Simulation summary

| compound | space group | system | theory | remark | result |
|---|---|---|---|---|---|
| InGaSeTe | Ima2 | -3.6% biaxial strain in the (001) plane, other dimensions held | GGA-PBEsol | - | E_strain 20.18 meV atom⁻¹; ⟨σ∥⟩ (tension positive) -3.647 GPa |
| Al₈AsPSb₆ | Amm2 | sheared by +5.4% between the [001] and [100] axes | PET-OMat-S (machine-learned potential) | - | E_strain 9.974 meV atom⁻¹; shear stress component 2.121 GPa |
| Fe₄N | Pm3̄m | uniaxial [001] strain of +0.5% | SevenNet-0 (machine-learned potential) | - | E_strain 0.298 meV atom⁻¹; uniaxial stress σ (positive in tension) 1.910 GPa |
| TiHfSr₂O₆ | Amm2 | +2.4% axial strain along [100] at fixed cross-section | MACE-MPA-0 (machine-learned potential) | - | E_strain 6.546 meV atom⁻¹; uniaxial stress σ (positive in tension) 6.283 GPa |
| AuCu5Sn6 | P-3m1 | +3% biaxial strain in the (10-10) plane | PET-OMat-S (machine-learned potential) | - | E_strain 10.10 meV atom⁻¹; ⟨σ∥⟩ (tension positive) 2.563 GPa |
| AlBN2 | Pmc21 | +1% uniaxial strain along [100] | r²SCAN | - | E_strain 1.028 meV atom⁻¹; uniaxial stress σ (positive in tension) 4.617 GPa |
| zinc-blende GaAs | F4̄3m | +2.4% biaxial strain parallel to (110), zero out-of-plane strain | GGA-PBE | - | E_strain 11.31 meV atom⁻¹; ⟨σ∥⟩ (tension positive) 3.180 GPa |
| Sn₂Ge₅Si | P3m1 | -1.6% equibiaxial strain in (0001) | SevenNet-l3i5 (machine-learned potential) | - | E_strain 3.705 meV atom⁻¹; ⟨σ∥⟩ (tension positive) -1.450 GPa |
| Ta₂Ba₂O₇ | Imma | +2.25% biaxial strain parallel to (010), zero out-of-plane strain | GGA-PBE | - | E_strain 13.86 meV atom⁻¹; ⟨σ∥⟩ (tension positive) 6.554 GPa |
| Cu₃Ni₂ | C2/m | +2% biaxial strain parallel to (001), zero out-of-plane strain | MACE-MPA-0 (machine-learned potential) | - | E_strain 9.332 meV atom⁻¹; ⟨σ∥⟩ (tension positive) 6.213 GPa |
| Si5C3 | Cm | +1.5% shear strain between [001] and [010] | PET-MAD-S 1.6 (machine-learned potential) | - | E_strain 1.070 meV atom⁻¹; shear stress component 1.937 GPa |
| AlScB₂N₄ | Pm | uniaxial [001] strain of -1% | GGA-PBEsol | - | E_strain 0.780 meV atom⁻¹; uniaxial stress σ (positive in tension) -2.862 GPa |
| Ag₃Pd | I4/mmm | uniaxial [001] strain of -1.5% | PET-OMat-S (machine-learned potential) | - | E_strain 0.493 meV atom⁻¹; uniaxial stress σ (positive in tension) -0.581 GPa |
| Ta2NbSi6 | C222 | +2% biaxial strain in the (001) plane, other dimensions held | PET-OMat-S (machine-learned potential) | - | E_strain 14.01 meV atom⁻¹; ⟨σ∥⟩ (tension positive) 7.242 GPa |
| MgTa2O6 | P42/mnm | +1.2% uniaxial strain along [001] | PET-MAD-S 1.6 (machine-learned potential) | - | E_strain 1.506 meV atom⁻¹; uniaxial stress σ (positive in tension) 3.615 GPa |
| TiAl3-type Pd₃V | - | +2.4% equibiaxial strain in (001) | MEAM (force field) | - | E_strain 6.665 meV atom⁻¹; ⟨σ∥⟩ (tension positive) 3.450 GPa |
| Ni₃RuGe₂Si₂ | Pm | -1% equibiaxial strain in (001) | MACE-MPA-0 (machine-learned potential) | - | E_strain 1.885 meV atom⁻¹; ⟨σ∥⟩ (tension positive) -2.296 GPa |
| Hg₂STe | P4̄m2 | uniaxial [001] strain of +0.5% | LDA | - | E_strain 0.060 meV atom⁻¹; uniaxial stress σ (positive in tension) 0.132 GPa |
| Pb2SeTe | R-3m | +2% biaxial strain in the (0001) plane, other dimensions held | GFN1-xTB (tight binding) | - | E_strain 13.85 meV atom⁻¹; ⟨σ∥⟩ (tension positive) 3.849 GPa |
| GaInN₂ | P3m1 | +1.5% biaxial strain parallel to (0001), zero out-of-plane strain | GFN1-xTB (tight binding) | - | E_strain 3.839 meV atom⁻¹; ⟨σ∥⟩ (tension positive) 2.739 GPa |
| ScGe2SbTe5 | P3m1 | -3% biaxial strain in the (0001) plane, other dimensions held | LDA | - | E_strain 19.87 meV atom⁻¹; ⟨σ∥⟩ (tension positive) -4.024 GPa |
| Zr₃O | R32 | sheared by +0.75% between the [0001] and [11̄00] axes | PET-MAD-S 1.6 (machine-learned potential) | - | E_strain 0.255 meV atom⁻¹; shear stress component 0.576 GPa |
| MoW₂Ge₂Si₄ | Cm | uniaxial [010] strain of -1.5% | MACE-MPA-0 (machine-learned potential) | - | E_strain 3.829 meV atom⁻¹; uniaxial stress σ (positive in tension) -5.782 GPa |
| MoWO₆ | P4cc | -2.4% biaxial strain parallel to (001), zero out-of-plane strain | GGA-PBEsol | doubtful | E_strain 8.833 meV atom⁻¹ |
| rock-salt PbTe | Fm-3m | -1% uniaxial strain along [001] | GFN1-xTB (tight binding) | - | E_strain 3.126 meV atom⁻¹; uniaxial stress σ (positive in tension) -3.387 GPa |
| Zn₂SSe | P4̄m2 | +3% biaxial strain parallel to (001), zero out-of-plane strain | GGA-PBEsol | - | E_strain 16.74 meV atom⁻¹; ⟨σ∥⟩ (tension positive) 4.064 GPa |
| hexagonal Li₃P | P6₃/mmc | +1% equibiaxial strain in (0001) | PBE+D3 | - | E_strain 1.151 meV atom⁻¹; ⟨σ∥⟩ (tension positive) 1.313 GPa |
| PtSe₂ | - | 2D form, -0.75% in-plane biaxial strain | GGA-PBE | doubtful: it includes the strain energy of another functional's geometry | E_strain 6.253 meV atom⁻¹ |
| nitratine (NaNO₃) | R3̄c | +2.4% equibiaxial strain in (0001) | GGA-PBEsol | - | E_strain 2.267 meV atom⁻¹; ⟨σ∥⟩ (tension positive) 1.447 GPa |
| SnGeSi4 | Imm2 | -2.25% biaxial strain in the (001) plane, other dimensions held | PET-OMat-S (machine-learned potential) | - | E_strain 12.68 meV atom⁻¹; ⟨σ∥⟩ (tension positive) -4.068 GPa |
| Al₂Mg₃O₆ | R3m | +0.8% equibiaxial strain in (0001) | PET-MAD-S 1.6 (machine-learned potential) | - | E_strain 1.394 meV atom⁻¹; ⟨σ∥⟩ (tension positive) 2.634 GPa |
| Ga₂In₂Sb₃P | R3m | +2% equibiaxial strain in (0001) | PBEsol+D3(BJ) | doubtful: it includes the strain energy of another functional's geometry | E_strain 27.29 meV atom⁻¹ |